Calculated properties

Calculations on In2ZrTe3 in No. 12 with HSEsol yield a calculated band gap of 0.00 eV.

Calculations on HfTaGe in I4/mmm with PBEsol yield a calculated band gap of 0.00 eV.

With M06, we obtain for Ba2SiTe4 in No. 11 a calculated band gap of 2.46 eV.

With HSE06+D3, we obtain for La2SeF2Cl2 in No. 166 a calculated band gap of 3.73 eV.